Calculated properties

Formula & Case & Method & Remark & Shortest Si–Ni bond length [Å] & Maximum Si–Ni bond length [Å] & Bond distance R(Si–Si) [Å] & Length of the Si-O bond to the adsorbed species [Å] \\
\hline
clean NiSi(010) (Pnma setting, b the shortest axis) & surface Si atom (bonded to 4 Ni and Si, and to O of the adsorbate; 0.1 Å above the adsorbate-free surface's top heavy atom) beside intact adsorbed HCHO, adsorption density 0.89 nm⁻² & r2SCAN+rVV10 & the thin slab distorts; the surface is metastable, as it has a lower form & 2.26 & 2.44 & 2.58 & 1.66 \\